{"formula": "Al₂WO₆", "sg": "P4₂/mnm", "xc": "DD-RSH-CAM", "calculated maximum bandgap in the neighbourhood of the Fermi energy [eV]": 4.140, "calculated E_LUMO − E_HOMO [eV]": 4.140}
{"formula": "CaC₆ (101̄0) surface", "sg": "R3̄m", "case": "t_film = 6.2 Å", "xc": "r2SCAN", "calculated band gap [eV]": 0.00, "experiment": "bulk CaC6 (R-3m): band gap 0 eV (a metal, no gap)"}
{"formula": "Ga₅AlP₃Sb₃", "sg": "Pmm2", "case": "neutral Ga vacancy (site 4 of 5), 24-atom host supercell", "xc": "r2SCAN", "remark": "doubtful: the moment doesn't fit the electron count, so bands are partly filled on this k-mesh", "net spin magnetization integrated over the cell [Bohr magnetons]": 1.719, "largest on-site spin moment [Bohr magnetons]": 0.275}
{"formula": "In₃BN₄", "sg": "P6₃mc", "case": "P-on-N substitution (site 1 of 2), substituted fraction x = 1/16", "xc": "PBEsol+D3(BJ)", "remark": "doubtful: it includes the strain energy of another functional's geometry", "ΔE_sub [eV]": 1.75}
{"formula": "BaPd₂Sb₂", "sg": "P4/nmm", "xc": "r2SCAN", "lattice parameter a [angstrom]": 4.772, "cell parameter along the c axis [angstrom]": 10.78}
{"formula": "Cs₄ZnAs₂ (112̄0) surface", "sg": "R3̄m", "case": "t_film = 6.2 Å", "xc": "HSE06", "conduction band minimum below the vacuum level [eV]": 1.01}
{"formula": "SnTe₂ (tin ditelluride)", "sg": "P6₃mc", "case": "Al-on-Sn substitution, substituted fraction x = 1/8", "xc": "r²SCAN+D3(BJ)", "electronic DOS in a window of about ±0.4 eV centered on the Fermi energy [states/eV per atom]": 0.457}
{"formula": "SrCu₃Si₂", "sg": "P6₃/mmc", "xc": "HSE06", "electronic DOS in a window of about ±0.4 eV centered on the Fermi energy [states/eV per atom]": 0.306}
{"formula": "Cd₂GeSe₄", "sg": "Fmm2", "xc": "r2SCAN", "photon energy at which the absorption coefficient reaches 10 μm⁻¹ [eV]": 2.665, "spectral reflectance at 589 nm [%]": 24.71, "real part of the complex refractive index at 589 nm": 2.967, "extinction coefficient at 589 nm": 0.162, "real part of the complex refractive index at 193 nm": 2.001, "extinction coefficient at 193 nm": 1.627}
{"formula": "Pd2TeSe6", "sg": "P-31m", "case": "(11-20) surface, 10.1 Å film", "xc": "SevenNet-l3i5 (machine-learned potential)", "E_surf [J m-2]": 0.02}
{"formula": "Sr₃Pt₄Zn₄", "sg": "I4̄2m", "case": "neutral Pt vacancy, 33 atoms per supercell, pure elements as reference", "xc": "PBEsol", "ΔEf [eV]": 1.20}
{"formula": "In₂Ga₂STe₅", "sg": "Cm", "case": "neutral Te vacancy (next to 2 In), 30 atoms per supercell, pure elements as reference", "xc": "HSE06", "remark": "doubtful: it includes the strain energy of another functional's geometry", "ΔEf [eV]": 0.92}